a shorted capacitor of wurtzite Al0.86B0.14N (0001) between W(111) electrodes (8 cation planes thick, ordered alloy with zigzag chains of the rarer cation, bcc W strained to fit the film, abrupt single-domain model, planes counted from the interface that the polarization points away from) was studied in r²SCAN+rVV10 (remark: not checked against measurements), where its out-of-plane polar cation-anion offset in cation plane 7 equals 0.55 Å and its out-of-plane polar cation-anion offset in cation plane 8 equals 0.60 Å.
an Au(001) top electrode / P4mm PbTiO$_3$(001) / SrO-terminated SrRuO$_3$(001) bottom electrode stack under short-circuit conditions (17 cation planes thick, ending in TiO2, cubic perovskite SrRuO3 and fcc Au strained to fit the film, abrupt single-domain model, polarized away from the top interface, reached by spontaneous reversal from the opposite polarity, planes counted from the interface that the polarization points away from) was studied in r²SCAN+rVV10 (remark: not checked against measurements; the top electrode is strained by up to 5.7%), where its out-of-plane polar cation-anion offset in cation plane 7 equals 0.23 Å, its out-of-plane polar cation-anion offset in cation plane 8 equals 0.28 Å, its out-of-plane polar cation-anion offset in cation plane 9 equals 0.23 Å, its out-of-plane polar cation-anion offset in cation plane 10 equals 0.28 Å, its out-of-plane polar cation-anion offset in cation plane 11 equals 0.23 Å and its out-of-plane polar cation-anion offset in cation plane 12 equals 0.28 Å.
a shorted capacitor of tetragonal (P4mm) PbZr0.5Ti0.5O3 (001) between SrO-ended SrVO3(001) electrodes (17 cation planes thick, ending in (Zr,Ti)O2, ordered alloy, cubic perovskite SrVO3 strained to fit the film, abrupt single-domain model, planes counted from the interface that the polarization points away from) was studied in r²SCAN+rVV10 (remark: not checked against measurements), where its out-of-plane polar cation-anion offset in cation plane 7 equals 0.28 Å, its out-of-plane polar cation-anion offset in cation plane 8 equals 0.37 Å, its out-of-plane polar cation-anion offset in cation plane 9 equals 0.28 Å, its out-of-plane polar cation-anion offset in cation plane 10 equals 0.37 Å, its out-of-plane polar cation-anion offset in cation plane 11 equals 0.28 Å and its out-of-plane polar cation-anion offset in cation plane 12 equals 0.37 Å.
Within r²SCAN+rVV10, a wurtzite-type Zn$_{0.67}$Mg$_{0.33}$O(0001) capacitor with N-terminated HfN(111) electrodes at zero bias (8 cation planes thick, ordered alloy with zigzag chains of the rarer cation, rock-salt HfN strained to fit the film, abrupt single-domain model, planes counted from the interface that the polarization points away from) (remark: not checked against measurements; an electrode reconstructed) is found to have an out-of-plane polar cation-anion offset in cation plane 7 of 0.59 Å and an out-of-plane polar cation-anion offset in cation plane 8 of 0.60 Å.
the Pt(111)/wz-Al$_{0.67}$Sc$_{0.33}$N(0001)/Pt(111) heterostructure under short-circuit conditions (8 cation planes thick, ordered alloy with zigzag chains of the rarer cation, fcc Pt strained to fit the film, abrupt single-domain model, polarized from bottom to top, with one added H atom in the layer of cation plane 6 from the bottom, one per 55 Å², neutral cell, planes counted from the interface that the polarization points away from) was studied in r²SCAN+rVV10 (remark: not checked against measurements), where its out-of-plane polar cation-anion offset in cation plane 7 equals 0.58 Å and its out-of-plane polar cation-anion offset in cation plane 8 equals 0.63 Å.
a wurtzite-type Al$_{0.67}$Sc$_{0.33}$N(0001) capacitor with Ti-terminated TiN(111) electrodes at zero bias (8 cation planes thick, ordered alloy with zigzag chains of the rarer cation, rock-salt TiN strained to fit the film, abrupt single-domain model, polarized from bottom to top, with one added N atom in the layer of cation plane 5 from the bottom, one per 55 Å², neutral cell, planes counted from the interface that the polarization points away from) was studied in r²SCAN+rVV10 (remark: not checked against measurements; the electrode is strained by up to 5.6%), where its out-of-plane polar cation-anion offset in cation plane 7 equals 0.47 Å and its out-of-plane polar cation-anion offset in cation plane 8 equals 0.51 Å.
a shorted capacitor of wurtzite AlN (0001) between Ru(0001) electrodes (8 cation planes thick, hcp Ru strained to fit the film, abrupt single-domain model, with 1/3 H added for each outermost cation at its top interface, polarized toward the top interface, planes counted from the interface that the polarization points away from) was studied in r²SCAN+rVV10 (remark: not checked against measurements), where its out-of-plane polar cation-anion offset in cation plane 7 equals 0.59 Å and its out-of-plane polar cation-anion offset in cation plane 8 equals 0.63 Å.